DFT results

Task: estimate the one-shot HSE06 on r2SCAN+rVV10 orbitals and geometries result for anatase TiO2 (100) (bulk I41/amd, free-standing slab, 8 cation layers) (2×1 surface unit cell, area 72 Å², NH3 adsorbed on both sides, 4 on each) (remark: not checked against measurements; sensitive to the arrangement of H).
Answer: ionization energy shift with respect to the bare film (referenced to the bulk band edge, average of both faces) -2.53 eV